Simulation summary

Formula, Space group, System, Functional, Result
Nb1 O6 Rb2 Ta1, "Pmm2, orthorhombic", at 20 GPa, r2SCAN meta-GGA, longest distance from Nb to its first shell of neighbours 1.964 Å; change in volume -10.44 %
Mo3 Nb1 S8, "Pmm2, orthorhombic", +4.5% uniaxial strain along [001], r2SCAN+D3(BJ), longest distance from Nb to its first shell of neighbours 2.491 Å; mean transverse strain -0.786 %
Nb1 Se2 Ta2 Te4, "Cm, monoclinic", -1.5% uniaxial strain along [001], PBE+D3(BJ), longest distance from Nb to its first shell of neighbours 3.168 Å; mean transverse strain 0.307 %
In1 Nb1 V2, "Ama2, orthorhombic", -1.5% biaxial strain in the (001) plane, DFT (PBE), longest distance from Nb to its first shell of neighbours 3.113 Å; strain normal to the (001) plane 1.777 %
Nb2C, Pnma, +1.6% uniaxial strain along [010], DFT (PBEsol), longest distance from Nb to its first shell of neighbours 2.207 Å; mean transverse strain -0.410 %
Nb2 Se3, "P21/m, monoclinic", -1.5% biaxial strain in the (001) plane, r2SCAN meta-GGA, longest distance from Nb to its first shell of neighbours 2.962 Å; strain normal to the (001) plane 1.117 %
As1 I1 Nb1, "Cm, monoclinic", -4.5% uniaxial strain along [100], DFT (PBE), longest distance from Nb to its first shell of neighbours 3.156 Å; mean transverse strain 3.215 %
Nb2AsP, Cc, +0.8% biaxial strain in the (001) plane, r2SCAN meta-GGA, longest distance from Nb to its first shell of neighbours 2.651 Å; strain normal to the (001) plane -0.856 %